Computed values

Calculations on a H interstitial defect paired with a Be dopant on a B site in c-BN (charge -1, spin 1/2, about C3v symmetry) with hybrid DFT (HSE06) (remark: this charge is never the stable one) yield a total spin-up minus spin-down population of the B atoms of 0.14 electrons, a total spin-up minus spin-down population of the Be atoms of 0.01 electrons, a total spin-up minus spin-down population of the H atoms of 0.48 electrons and a total spin-up minus spin-down population of the N atoms of 0.38 electrons.
With dielectric-dependent range-separated hybrid r2SCAN, we obtain for substitutional Ti on the W site of freestanding single-layer Janus WSSe (2H phase) a stable charge state at midgap Fermi level of -1 e, a most positive stable charge state of 1 e and a lowest stable charge state of -2 e.
Calculations on the reaction H2O* → OH* + H* on Ru(0001) precovered with 1.3 hfac per nm² (1.59 nm² cell, hfac: hexafluoroacetylacetonate) with rev-vdW-DF2 (remark: this method missed its lab check on clean surfaces' barriers; the barrier may be too high, as the path starts above the reactants' lowest state; any barrier to entering the layer is left out) yield a saddle-point energy with respect to the gaseous reactant of 0.17 eV.
Calculations on Si ingress at the Al-terminated (110) face of Al3Ti (1.4 Si atoms/nm², from its most stable site up to 2.15 Å deep to that 2.15 to 5 Å deep) with BEEF-vdW on rescaled rev-vdW-DF2 geometries (remark: not checked against measurements; metastable, as a structure with a displaced host atom lies over 1 eV lower; a lower minimum on the outer side makes the barrier from there higher; the saddle leads to a state with a displaced host atom; not the effective barrier, as the route passes a lower minimum that would trap the atom) yield a saddle-point energy relative to the initial site, ZPE not included of 0.86 eV.
With r2SCAN+rVV10, we obtain for perovskite SrHfO3 with 1 Hf replaced by Zn and 2 Sr by La in a supercell of 8 formula units (lowest arrangement found, stress-free, space group P1) (remark: not checked against measurements) a normalised weight w_O at the valence band edge of 0.72, a normalised weight w_Zn at the valence band edge of 0.23, a fractional contribution of hafnium to the conduction band edge of 0.69, a fractional contribution of lanthanum to the conduction band edge of 0.19, a fractional contribution of oxygen to the conduction band edge of 0.06 and a fractional contribution of strontium to the conduction band edge of 0.05.
With DD-PBE0 on HSE06 geometries, we obtain for Al on Hf's site next to W on Hf's site in HfZrO4 (space group Pc) (polar orthorhombic phase, Hf and Zr in alternate (001) planes, charge -2, spin 3/2, about C1 symmetry, nucleus: Al with 6 O at 1.87 to 2.12 Å, part of the defect, 3.71 Å from the atom with the most spin) a ²⁷Al nuclear quadrupole coupling constant (NQCC) of -7.19 MHz and an atomic spin population (Voronoi partitioning) of 0.003 electrons.
With DD-r2SCAN, we obtain for a F interstitial defect paired with a Zr dopant on a Si site in alpha-quartz SiO2 (in its lowest form at each charge) (remark: the supercell may bias an open shell's anisotropy; not checked against measurements) a minimum principal component of the elastic dipole tensor for q = 0 (positive = expansive) of -0.6 eV, an intermediate principal elastic dipole component, charge 0 (sign convention: positive = expansive) of 8.8 eV and a maximum eigenvalue of the elastic dipole tensor P_ij for q = 0 (positive = expansive) of 11.3 eV.
With r2SCAN on HSE06 geometries, we obtain for a Ti dopant on an Al site paired with a Sc dopant on an Al site in wurtzite AlN (space group P6_3mc, no. 186) (charge 0, spin 1/2, about Cs symmetry, nucleus: Al with 4 N at 1.85 to 1.90 Å, 3.19 Å from the atom with the most spin, mean of 2 alike) (remark: the isotropic part lacks core polarization) an isotropic component of the aluminum-27 hyperfine interaction of 4.86 MHz and a b(²⁷Al) = (A_∥ − A_iso)/2 of 0.76 MHz.